Calculated properties

SrHOI [Pnma] was studied in HSE06, where its theoretical minimum direct band gap equals 4.799 eV.

Within HSE06, a (10-10) surface slab of MgCd2S3 (film thickness ~10 Å, {211}-oriented with respect to the parent cubic axes, Hg in place of the outermost Cd) is found to have a theoretical minimum direct band gap of 1.293 eV.

a Fr2NiCl6(110) slab [Fm-3m] (7.3 Å slab) was studied in HISS+SOC, where its theoretical minimum direct band gap equals 2.712 eV.

Within HSE06, Sn2HfSiO6 [R3] is found to have a theoretical minimum direct band gap of 4.183 eV.

Within HISS, a KAg2VO4(100) slab [I-42m] (11.6 Å slab) is found to have a theoretical minimum direct band gap of 3.357 eV.

Within r²SCAN, a La3NOS2(110) slab [C2/m] (7.8 Å slab) is found to have a theoretical minimum direct band gap of 2.452 eV.

a Cu2HfS3(010) slab [P21/m] (7.3 Å slab) was studied in PBEsol, where its theoretical minimum direct band gap equals 1.194 eV.

Within HISS, the (010) surface of Ba3MoO6 [C2/m] (12.1 Å film) (remark: doubtful: the cells may differ in a second way, such as a distortion that only some of them made, so their differences needn't come from the stated change) is found to have a theoretical minimum direct band gap of 4.479 eV.